First-principles data

formula & system & method & remark & result \\
\hline
(111) surface of iridium with 25% of its fcc hollows occupied by oxygen in a 2×2 superstructure & surface Ir atom (bonded to 9 Ir, and to F of the adsorbate; 1.3 Å below the adsorbate-free surface's top heavy atom) beside intact adsorbed SiMe3F, coverage 0.98 per nm² & r2SCAN on r2SCAN+rVV10 geometries & - & ground-state Bader charge of Ir 0.09 e; Bader charge of Ir with the core hole (hole charge included) -0.07 e \\
monoclinic P21/c HfO2 co-doped with La (3.12%) and P (3.12%) on the cation sublattice & stress-free, one quasi-random Hf30LaPO64 cell & DFT (LDA) & - & mean static dielectric constant at fixed strain 17.6; smallest eigenvalue of the static εr tensor at zero strain change 14.9; intermediate principal low-frequency dielectric constant at constant strain, ionic plus electronic 18.1; maximum principal value of the clamped static dielectric tensor (constant strain) 19.9 \\
gas-phase formation of ReHF5 and AlH2F from ReF6 and AlH3 via ligand exchange & - & ωB97M-V//ωB97X-D3(BJ) & - & Eckart-barrier tunneling enhancement factor at the highest saddle point at 100 °C 1; Eckart-barrier tunneling enhancement factor at the highest saddle point at 200 °C 0.99; Eckart-barrier tunneling enhancement factor at the highest saddle point at 300 °C 0.99; Eckart-barrier tunneling enhancement factor at the highest saddle point at 400 °C 0.99 \\
clean (001) surface of silicon with 2×1 periodicity & reaction SnH4(g) → SnH3* + H* (dissociative adsorption) at the two atoms of one dimer (bare Si and bare Si), 2.36 nm² cell & r2SCAN+rVV10 & this method missed its lab check on barriers; a barrierless path may exist & energy barrier measured from the adsorbed state 0.05 eV; energetic span δE, max(Ej − Ei) with state j after state i 0.05 eV \\